DFT results

formula, symmetry, case, method, remark, result
WC-type MoP, -, +2% isotropic strain within the (11-20) plane, PET-MAD-S 1.6 (machine-learned potential), -, total energy per atom referenced to zero strain 15.77 meV/atom; mean in-plane stress (negative in compression) 8.543 GPa
ScNi2Pt2Au, "Imm2, No. 44", +2.4% isotropic strain within the (001) plane, r2SCAN meta-GGA, doubtful, total energy per atom referenced to zero strain 13.72 meV/atom
Fe3CoPt2, "P2/m, No. 10", -3.6% isotropic strain within the (010) plane, EAM (force field), -, total energy per atom referenced to zero strain 24.63 meV/atom; mean in-plane stress (negative in compression) -8.712 GPa
Sb3S3O2, "I4/mmm, No. 139", "(001) plane strained biaxially by -4.5%, remaining dimensions unchanged", SevenNet-0+D3(BJ) (machine-learned potential), -, total energy per atom referenced to zero strain 52.24 meV/atom; mean in-plane stress (negative in compression) -10.08 GPa
ScAl6GaN8, "P3m1, No. 156", uniaxial [0001] strain of +3.6%, MACE-MPA-0+D3(BJ) (machine-learned potential), -, "total energy per atom referenced to zero strain 11.72 meV/atom; uniaxial stress (+ tensile, − compressive) 9.894 GPa"
Sr3Ca5Ni2S12, R32, -1.6% biaxial strain in the (11-20) plane, PET-OMAD-S (machine-learned potential), -, total energy per atom referenced to zero strain 3.209 meV/atom; mean in-plane stress (negative in compression) -1.561 GPa
MgCd4Zn3S8, P3m1, +0.8% uniaxial strain along [0001], MACE-MPA-0 (machine-learned potential), -, "total energy per atom referenced to zero strain 0.392 meV/atom; uniaxial stress (+ tensile, − compressive) 0.670 GPa"
Ba2IrAu, R3m, +2.4% biaxial strain in the (0001) plane, SevenNet-l3i5 (machine-learned potential), -, total energy per atom referenced to zero strain 14.57 meV/atom; mean in-plane stress (negative in compression) 2.325 GPa
Mn2Ni3, "R-3m, No. 166", "(10-10) plane strained biaxially by -3.6%, remaining dimensions unchanged", DFT (PBEsol), doubtful: the reference from which the result counts may be unsound, total energy per atom referenced to zero strain 51.32 meV/atom
Rb2Si2Se5, "C2/c, No. 15", -3.6% isotropic strain within the (001) plane, PET-OMat-S (machine-learned potential), -, total energy per atom referenced to zero strain 4.796 meV/atom; mean in-plane stress (negative in compression) -0.644 GPa
TiIn2AlO6, "R3, No. 146", -2% isotropic strain within the (0001) plane, MACE-MPA-0 (machine-learned potential), -, total energy per atom referenced to zero strain 9.254 meV/atom; mean in-plane stress (negative in compression) -6.665 GPa
Ni12AlP3, P4/mmm, +1.6% biaxial strain in the (100) plane, PET-MAD-S 1.6 (machine-learned potential), -, total energy per atom referenced to zero strain 4.770 meV/atom; mean in-plane stress (negative in compression) 4.353 GPa
NbW3Mo, "Fmm2, No. 42", "uniaxial [010] strain of +3%, laterally clamped", MACE-MPA-0 (machine-learned potential), -, "total energy per atom referenced to zero strain 20.92 meV/atom; uniaxial stress (+ tensile, − compressive) 13.01 GPa"
V11Co, Immm, +2.4% uniaxial strain along [001], MEAM (force field), -, "total energy per atom referenced to zero strain 3.217 meV/atom; uniaxial stress (+ tensile, − compressive) 3.184 GPa"
stannite-type Cu2HgSnSe4, -, "(001) plane strained biaxially by +2%, remaining dimensions unchanged", r2SCAN meta-GGA, -, total energy per atom referenced to zero strain 7.187 meV/atom; mean in-plane stress (negative in compression) 2.348 GPa
Ni3Sn4, "C2/m, No. 12", "uniaxial [100] strain of -3.6%, laterally clamped", r2SCAN meta-GGA, -, "total energy per atom referenced to zero strain 15.87 meV/atom; uniaxial stress (+ tensile, − compressive) -8.250 GPa"
SiO2, "Ia-3d, No. 230", +0.75% isotropic strain within the (111) plane, r2SCAN meta-GGA, -, total energy per atom referenced to zero strain 0.820 meV/atom; mean in-plane stress (negative in compression) 1.064 GPa
HfZrTi2Ni4Si4, "Cm, No. 8", uniaxial [100] strain of +0.8%, PET-OMAD-S (machine-learned potential), doubtful: it relaxed to a cell whose proportions differ from the given one's by over 8%, "total energy per atom referenced to zero strain 2.450 meV/atom; uniaxial stress (+ tensile, − compressive) 0.091 GPa"
CsRb2CdF5, "Immm, No. 71", "(100) plane strained biaxially by -2.25%, remaining dimensions unchanged", PET-OMat-S+D3(BJ) (machine-learned potential), -, total energy per atom referenced to zero strain 5.839 meV/atom; mean in-plane stress (negative in compression) -2.073 GPa
ScPb2TaO6, "P4/mbm, No. 127", "uniaxial [100] strain of -3%, laterally clamped", r2SCAN meta-GGA, -, "total energy per atom referenced to zero strain 12.27 meV/atom; uniaxial stress (+ tensile, − compressive) -9.520 GPa"
Si7C, Pm, +1% biaxial strain in the (100) plane, Tersoff (force field), -, total energy per atom referenced to zero strain 2.642 meV/atom; mean in-plane stress (negative in compression) 2.461 GPa
MnS2, "P6_3mc, No. 186", -3.6% isotropic strain within the (0001) plane, rev-vdW-DF2, doubtful, total energy per atom referenced to zero strain 10.80 meV/atom
CsMg3ZnPAs2, "Pmm2, No. 25", "(010) plane strained biaxially by -1.5%, remaining dimensions unchanged", MACE-MPA-0+D3(BJ) (machine-learned potential), -, total energy per atom referenced to zero strain 2.608 meV/atom; mean in-plane stress (negative in compression) -1.234 GPa
Hf5RhRu4, "P4/mmm, No. 123", -2% isotropic strain within the (001) plane, DFT (PBEsol), -, total energy per atom referenced to zero strain 16.76 meV/atom; mean in-plane stress (negative in compression) -6.965 GPa
CaPdBN, P4/nmm, +2% biaxial strain in the (110) plane, r2SCAN meta-GGA, doubtful, total energy per atom referenced to zero strain 9.345 meV/atom
WNi2, "Cmcm, No. 63", -2% isotropic strain within the (001) plane, MACE-MPA-0 (machine-learned potential), -, total energy per atom referenced to zero strain 14.65 meV/atom; mean in-plane stress (negative in compression) -9.689 GPa
Ce2CuRuSi2, P-4m2, "+1.5% biaxial strain in the (001) plane, other dimensions held", SevenNet-l3i5 (machine-learned potential), -, total energy per atom referenced to zero strain 5.993 meV/atom; mean in-plane stress (negative in compression) 3.201 GPa
Cs2InBiI6, "Fm-3m, No. 225", -1.5% isotropic strain within the (111) plane, DFT (PBEsol), -, total energy per atom referenced to zero strain 1.033 meV/atom; mean in-plane stress (negative in compression) -0.214 GPa
HfZr2S2Te4, Cm, +2.4% biaxial strain in the (001) plane, r2SCAN+D3(BJ), -, total energy per atom referenced to zero strain 10.02 meV/atom; mean in-plane stress (negative in compression) 2.421 GPa
In3S4, "Cmmm, No. 65", uniaxial [010] strain of -1%, DFT (PBEsol), doubtful, total energy per atom referenced to zero strain 0.702 meV/atom
MnAl2TiO6, R3, +0.5% biaxial strain in the (0001) plane, rigid-ion Morse (force field), not the ground state, total energy per atom referenced to zero strain 0.676 meV/atom; mean in-plane stress (negative in compression) 2.217 GPa
Sc5Ge3, "P6_3/mcm, No. 193", "(0001) plane strained biaxially by +3%, remaining dimensions unchanged", PET-OMAD-S (machine-learned potential), -, total energy per atom referenced to zero strain 24.11 meV/atom; mean in-plane stress (negative in compression) 6.111 GPa